First-principles data

Task: estimate the PBEsol+SOC result for Ba2YZrO6 (C2/m).
Answer: DOS near EF (about ±0.2 eV) 1.046 states/eV per atom

Q: What does r2SCAN+D3(BJ) give for AuNCO (P21/m)?
A: The heat of formation is -0.19 eV per atom.

Task: estimate the DFT (PBEsol) result for CuAg (P-6m2) (remark: without LO-TO splitting).
Answer: maximum zone-center phonon frequency (no LO-TO splitting) 218 cm^-1

Q: What does GW (G₀W₀@HSE06) give for Al2O3 (R-3)?
A: The calculated lowest direct band-gap energy E_dir is 9.476 eV.
In the lab, Al2O3 (α (sapphire), R-3c) shows a band gap of 8.8 eV.

Task: estimate the BEEF-vdW result for In2Al2N3P (Cm).
Answer: lowest ω_opt(Γ) (< 0 if imaginary) 87.69 cm^-1

Task: estimate the rigid-ion Morse (force field) result for SrAl2O4 (P6322).
Answer: lowest ω_opt(Γ) (< 0 if imaginary) -105.9 cm^-1

Q: What does r2SCAN+SOC give for SrBi2O6 (P-31m)?
A: The calculated lowest direct band-gap energy E_dir is 2.037 eV.

Task: estimate the DFT (r2SCAN) result for cubic Ag₇Sn (Fm3̄m, cubic).
Answer: a-axis lattice constant 8.318 angstrom, crystal density 10.09 g/cm^3 and average nearest-neighbor distance 2.941 angstrom

Task: estimate the PET-OMat-S (machine-learned potential) result for orthorhombic Au₆LiAg (Cmmm, orthorhombic).
Answer: atomic volume 17.4 A^3/atom

Task: estimate the MS1 result for Sn3Si7 (I-4m2) (-1.5% biaxial strain in the (001) plane, other dimensions held).
Answer: DOS near EF (about ±0.2 eV) 0.100 states/eV per atom, strain energy per atom 6.744 meV/atom and mean in-plane stress σ∥ (positive = tensile) -2.942 GPa

Task: estimate the DFT (r2SCAN) result for orthorhombic ZrIrCu (Cmcm, orthorhombic) (5 GPa).
Answer: atomic volume 15.9 A^3/atom

Task: estimate the r2SCAN+D3(BJ)-ATM result for triclinic Cd₂Zn₄Se₄STe (P1, triclinic).
Answer: hole effective mass mh* harmonically averaged over directions 0.317 m_e